Calculated properties

Crystal & Space group & Theory & Mean free path of electrons at 300 K in r2SCAN [nm] \\
\hline
tetragonal ThCo2Be2 & I4/mmm & phonons alone in r2SCAN, at 300 K & 7.0 \\